Be1 Se1 Te4 Zn4 in Imm2, under biaxial strain of +1.5% in the (100) plane; HSEsol; calculated lowest direct bandgap 2.095 eV
Li3SiF7 in Cm; QSGW; calculated lowest direct bandgap 14.15 eV